compound & symmetry & theory & computed band gap [eV] \\
\hline
BaSi & Cmcm & LDA+SOC & 0.00 \\